Computed values

r²SCAN+rVV10 predicts that a ruthenium adatom on niobium (100) has a closest Nb separation at the energetically most favourable adsorption site of 2.55 Å, an adatom z coordinate at its ground-state site, with the clean surface's topmost atom at z = 0 of 1.44 Å, a Bader charge at the lowest-energy site of -1.13 e and an absolute value of the Hirshfeld-projected spin moment on the adatom, most stable site of 0.00 μB.
r²SCAN+rVV10 predicts that a single Nb adatom on a pseudomorphic Nb monolayer on Mo(110) (remark: the added element's arrangement is assumed) has a closest Nb separation at the energetically most favourable adsorption site of 2.61 Å, an adatom z coordinate at its ground-state site, with the clean surface's topmost atom at z = 0 of 2.03 Å, a Bader charge at the lowest-energy site of -0.07 e and an absolute value of the Hirshfeld-projected spin moment on the adatom, most stable site of 1.71 μB.
r²SCAN+rVV10 gives a single Cu adatom on one layer of pseudomorphic Nb on Ta(110) (remark: the added element's arrangement is assumed) a closest Nb separation at the energetically most favourable adsorption site of 2.57 Å, an adatom z coordinate at its ground-state site, with the clean surface's topmost atom at z = 0 of 1.93 Å, a Bader charge at the lowest-energy site of -0.46 e and an absolute value of the Hirshfeld-projected spin moment on the adatom, most stable site of 0.00 μB.